Computed values

Within DFT-PBEsol, Tl$_{2}$MgH$_{4}$ (I4/mmm) is found to have a lowest optical phonon at the zone centre (negative if imaginary) of -59.91 cm⁻¹.
Within r²SCAN+rVV10, Mo$_{3}$WO$_{12}$ (Cm) (+3% biaxial strain in the (001) plane) is found to have a volume of 12.5 Å³/atom.
Within LAK, CsYCl2Br2 (R3m) is found to have a calculated band gap of 4.66 eV.
Within DFT-HSE06, Ta3Pb (I-42m) (-4.5% biaxial strain in the (110) plane, other dimensions held) is found to have a density of states within about 0.4 eV of the Fermi level of 0.469 states/eV per atom, an energy relative to the unstrained cell of 101.6 meV/atom and a mean in-plane stress, positive in tension of -19.53 GPa.
Sc$_{2}$Zn$_{3}$Si (Fmmm) was studied in DFT-PBEsol, where its density of states within about 0.4 eV of the Fermi level equals 0.545 states/eV per atom.
La$_{3}$RuSi (Pm$\bar{3}$m) was studied in DFT-HSE06, where its volume equals 30.9 Å³/atom.
Within PBEsol+DMFT, MgNiPt3S5O3 (Cm) is found to have a largest lasting moment of a d shell in the paramagnet of 1.702 μB and a largest instantaneous moment of a d shell of 1.798 μB.
CePt (Pm$\bar{3}$m) was studied in DFT-PBEsol, where its energy relative to the Cmcm structure equals 123.4 meV/atom, its Poisson's ratio (Hill average) equals 0.443, its longitudinal speed of sound in a polycrystal equals 3.141 km/s, its transverse speed of sound in a polycrystal equals 1.004 km/s and its elastic Debye temperature equals 122.3 K.